First-principles data

[r²SCAN] interstitial H in amorphous In-Sn oxide (In:Sn = 9:1), charge -1, with H bonded to In at 1.87 Å, In at 1.98 Å, and 2.55 Å from the nearest O (remark: a learned potential made the glass; this method's wavenumbers just missed their lab check): harmonic ν_max of H = 1431 1/cm, q_Bader(H) = -0.44 e